Q: What does MACE-MPA-0 (machine-learned potential) give for ordered HgS₀.₈Se₀.₂ (R3m) (remark: without LO-TO splitting)?
A: The highest optical phonon frequency at Γ is 258 cm^-1.

Q: What does TPSS give for tetragonal ZrO₂ (remark: doubtful: it includes the strain energy of another functional's geometry)?
A: The ΔE vs. fluorite phase is -18.62 meV atom⁻¹.

Q: What does GGA-PBEsol give for Li3Fe3PdO8 (R-3m)?
A: The theoretical band gap is 0.00 eV.

Task: estimate the PBE+D3(BJ) result for 1T-TiSe₂ (-1.2% biaxial strain parallel to (0001)).
Answer: mean density of states in a window of roughly ±0.2 eV centred on EF 0.324 states/eV per atom, mean Fermi speed 4.424 10⁵ m/s, total energy per atom referenced to zero strain 2.830 meV atom⁻¹ and mean in-plane stress (negative in compression) -1.646 GPa

Task: estimate the PET-OMat-S (machine-learned potential) result for InGa2Al2As5 (R3m).
Answer: cell volume per atom 24.8 A^3/atom

Task: estimate the HSE06@PBE result for Ga₂S₂Te (I4₁md) (at 4 gigapascals).
Answer: theoretical band gap 2.46 eV

Q: What does r2SCAN+rVV10 give for Zr₂Y₂O₇ pyrochlore (-2.4% biaxial strain parallel to (001))?
A: The cell volume per atom is 12.6 A^3/atom.

Task: estimate the GGA-PBEsol result for GaAl3N4 (P3m1) (-1.5% biaxial strain in the (0001) plane).
Answer: electron band mass 0.28 m₀